According to DFT-PBEsol, an ordered alloy with scandium at a site fraction x = 1/6 on the aluminum sublattice of AlN [P6₃mc] (wurtzite structure, neutral Al5ScN6 cell of symmetry P31m, in tension along [0001], other stresses relaxed) (remark: not checked against measurements; earlier instabilities weren't tested) has an ideal tensile strength (first peak of the true stress) of 35.6 GPa, an engineering tensile strain at the peak stress of 17.5 % and a change in the ideal tensile strength from the pure host's of -13.4 %. At the DFT-r2SCAN level, B at an interstitial site in the Σ3(111)[11̄0] symmetric tilt grain boundary of bcc Mo (one B atom per 0.17 nm² of boundary, pulled along its normal at 0 K with the lateral lattice held, 30-site bicrystal 4.5 Å across at its narrowest with boundaries 14 Å apart) (remark: not checked against measurements; usually a few % past an instability) shows an ideal tensile strength (the highest normal stress) of 34.9 GPa.